DFT results

* hexagonal vanadium nitride (VN) (P-6m2), dissolved Fe, chemical-potential range limited by precipitation of the pure elements or by vacancies forming spontaneously, without other compounds as competing phases: optB86b-vdW on r2SCAN geometries (remark: the same calculation in r2SCAN missed its lab check) equilibrium activation energy for diffusion by the V vacancy mechanism, relative to its most stable site (V-rich limit) 6.98 eV, equilibrium activation energy for diffusion by the V vacancy mechanism, relative to its most stable site (N-rich limit) 4.25 eV